formula, space group, case, method, remark, result
Ti3Nb3C4, "P3m1, No. 156", in the Ti3Cr3C4 lattice, hybrid DFT (HSE06), -, "near-Fermi-level density of states (DOS, window half-width ≈ 0.2 eV) 0.374 states/eV per atom"
WPd2Se6, "C2/m, No. 12", -, r²SCAN-L, -, "near-Fermi-level density of states (DOS, window half-width ≈ 0.2 eV) 0.661 states/eV per atom"
FeI3, P63/mcm, on the lattice of RuI3, rev-vdW-DF2, doubtful, "near-Fermi-level density of states (DOS, window half-width ≈ 0.2 eV) 0.850 states/eV per atom"
CaIrO3, P6322, -, HISS, -, "near-Fermi-level density of states (DOS, window half-width ≈ 0.2 eV) 0.370 states/eV per atom"
MoCo3Si5, "I-4m2, No. 119", -, DFT-PBEsol, -, "near-Fermi-level density of states (DOS, window half-width ≈ 0.2 eV) 0.313 states/eV per atom; polycrystalline shear modulus in the Voigt-Reuss-Hill approximation 86.07 GPa; Young's modulus (Voigt–Reuss–Hill average) 226.1 GPa; stiffness matrix element C11 331.9 GPa; stiffness matrix element C12 125.7 GPa; stiffness matrix element C13 151.7 GPa"
BaNiPb3, I4mm, -, BEEF-vdW, -, "near-Fermi-level density of states (DOS, window half-width ≈ 0.2 eV) 0.437 states/eV per atom"
Ag5Cd2, "P-1, No. 2", -, DFT-PBEsol, -, "near-Fermi-level density of states (DOS, window half-width ≈ 0.2 eV) 0.290 states/eV per atom"
Rb2NbBr4I2, "I4/mmm, No. 139", -, DFT (LDA), -, "near-Fermi-level density of states (DOS, window half-width ≈ 0.2 eV) 1.048 states/eV per atom"
Hf2CN, C2/m, at 1.5 GPa, DFT (r2SCAN), -, "near-Fermi-level density of states (DOS, window half-width ≈ 0.2 eV) 0.211 states/eV per atom"
Nb4Mn3Fe, Pmmm, -0.8% biaxial strain in the (010) plane, DFT (r2SCAN), -, "near-Fermi-level density of states (DOS, window half-width ≈ 0.2 eV) 0.522 states/eV per atom; spin polarisation of the electronic states near the Fermi level 42.56 %; largest local magnetic moment (spin contribution) 1.649 Bohr magnetons"
Pt5IrGe3, "Amm2, No. 38", -, vdW-DF2, -, "near-Fermi-level density of states (DOS, window half-width ≈ 0.2 eV) 0.446 states/eV per atom"
KCl2, "Fm-3m, No. 225", -, vdW-DF3-opt2, -, "near-Fermi-level density of states (DOS, window half-width ≈ 0.2 eV) 2.381 states/eV per atom; average electron speed at the Fermi level 1.765 10⁵ m/s"
B1 tantalum carbide, -, under biaxial strain of -2.4% in the (111) plane, rev-vdW-DF2, -, "near-Fermi-level density of states (DOS, window half-width ≈ 0.2 eV) 0.294 states/eV per atom; average electron speed at the Fermi level 10.01 10⁵ m/s; energy relative to the unstrained structure 27.46 meV per atom; average in-plane normal stress (+ tensile, − compressive) -17.14 GPa"
Mg2Fe3In, "R-3m, No. 166", -, MS-PBEl, -, "near-Fermi-level density of states (DOS, window half-width ≈ 0.2 eV) 0.724 states/eV per atom; spin polarisation of the electronic states near the Fermi level -52.96 %; largest local magnetic moment (spin contribution) 2.566 Bohr magnetons"
Ti2Zr2O, "P4/mmm, No. 123", in the Hf2Zr2O lattice, DFT-PBEsol, -, "near-Fermi-level density of states (DOS, window half-width ≈ 0.2 eV) 0.968 states/eV per atom; polycrystalline shear modulus in the Voigt-Reuss-Hill approximation 56.88 GPa; Young's modulus (Voigt–Reuss–Hill average) 142.3 GPa; stiffness matrix element C11 185.5 GPa; stiffness matrix element C12 70.30 GPa; stiffness matrix element C13 66.82 GPa"
HfTiAg, P4/nmm, -, LAK, -, "near-Fermi-level density of states (DOS, window half-width ≈ 0.2 eV) 0.909 states/eV per atom"
V5CoSi2, "P-4m2, No. 115", -, r²SCAN-L, "doubtful: the average over energy may be far from the value at the Fermi level itself, and can even change the other way", "near-Fermi-level density of states (DOS, window half-width ≈ 0.2 eV) 0.767 states/eV per atom"
SnTe3, P4/nmm, started as P21/m, rVV10, -, "near-Fermi-level density of states (DOS, window half-width ≈ 0.2 eV) 0.508 states/eV per atom; total-energy difference E − E_P4/nmm 0.00 meV per atom"
Fe3Ni5, "R-3m, No. 166", under 2.5 GPa, DFT (r2SCAN), -, "near-Fermi-level density of states (DOS, window half-width ≈ 0.2 eV) 0.810 states/eV per atom; spin polarisation of the electronic states near the Fermi level -66.00 %; largest local magnetic moment (spin contribution) 2.904 Bohr magnetons"
LaYRe2CSi2, "Cm, No. 8", -, HSE12, -, "near-Fermi-level density of states (DOS, window half-width ≈ 0.2 eV) 0.388 states/eV per atom"
RhCoAl, "Fmmm, No. 69", -, OFR2, -, "near-Fermi-level density of states (DOS, window half-width ≈ 0.2 eV) 0.711 states/eV per atom; spin polarisation of the electronic states near the Fermi level -32.51 %; largest local magnetic moment (spin contribution) 1.730 Bohr magnetons"
ZrNi3Ge2Si2, Pm, +1.8% shear strain between [010] and [100], DFT (r2SCAN), -, "near-Fermi-level density of states (DOS, window half-width ≈ 0.2 eV) 0.368 states/eV per atom; energy relative to the unstrained structure 0.865 meV per atom; tangential stress 1.078 GPa"
Sn2TiSe3Te3, "P3m1, No. 156", -, r²SCAN+rVV10, -, "near-Fermi-level density of states (DOS, window half-width ≈ 0.2 eV) 0.222 states/eV per atom"
hcp copper, "P6_3/mmc, No. 194", "+4.5% biaxial strain parallel to (0001), zero out-of-plane strain", M11-L, -, "near-Fermi-level density of states (DOS, window half-width ≈ 0.2 eV) 0.281 states/eV per atom; average electron speed at the Fermi level 11.87 10⁵ m/s"